Within GGA-PBEsol, Cu$_5$Pt$_6$Sb (space group Immm, No. 71) is found to have a formation energy from the elements of -0.20 eV/atom. Within HISS, AuNb$_2$V(1 1 0) (space group P4/mmm, No. 123) (11.4 Å thick film) (remark: doubtful: it includes the strain energy of another functional's geometry) is found to have a surface energy of 2.11 J m⁻². GdInPd$_6$Y (space group P3m1, No. 156) was studied in LDA+U+SOC, where its D(E) averaged from about 0.4 eV below to about 0.4 eV above E$_F$ equals 0.379 states/eV per atom, its largest local magnetic moment (spin contribution) equals 6.869 μB and its largest orbital moment magnitude on any atom equals 0.011 μB. Within LDA, the point defect $\mathrm{As_{Sn}}$ in SnY$_2$Zn (space group P$\bar{1}$, No. 2) (sublattice concentration 1/8) (remark: doubtful: it includes the strain energy of another functional's geometry) is found to have a ΔE$_{sub}$ of -1.18 eV. Within GGA-PBEsol, V12AsP3 (space group Fm-3) is found to have a formation energy from the elements of -0.68 eV/atom. monoclinic AlNbO$_4$ (space group C2/m, No. 12) was studied in HSE, where its theoretical width of the largest electronic gap close to E$_F$ equals 5.223 eV and its theoretical E$_{LUMO}$ − E$_{HOMO}$ equals 5.223 eV. The point defect $\mathrm{Cd_{Zn}}$ in BaSr$_2$Zn (space group C2/m, No. 12) (sublattice concentration 1/8) was studied in r²SCAN+SOC (remark: doubtful: it includes the strain energy of another functional's geometry), where its ΔE$_{sub}$ equals -0.33 eV. Within GGA-PBEsol, Pd substituting for Co (site 4 of 4) in Co8Ge5Si3 (space group R3) (1 in 16) is found to have a ΔE$_{sub}$ of 0.34 eV. FrNaLiP (space group Pmn21) was studied in r²SCAN, where its conduction-band effective mass equals 0.17 m0. Within GGA-PBEsol, Co$_4$FeNi$_7$ (space group P$\bar{1}$, No. 2) is found to have an aggregate compressional wave velocity V$_P$ of 6.435 km s⁻¹, an isotropic aggregate V$_S$ of 3.516 km s⁻¹ and a θ$_D$ from elastic constants of 533.7 K. Within GAM, a neutral Ni-on-Nb antisite in Nb6NiAu (space group Pm-3) (32-atom cell) is found to have a D(E) averaged from about 0.4 eV below to about 0.4 eV above E$_F$ of 1.149 states/eV per atom. The (100) surface of ZrCoPt2 (space group I4/mmm) (7.8 Å film) was studied in r²SCAN, where its nearest-neighbor distance averaged over all atoms equals 2.722 angstrom, its distance between the top and bottom atomic planes of the slab equals 6.146 angstrom and its minimum atomic pair distance r$_{min}$ equals 2.689 angstrom.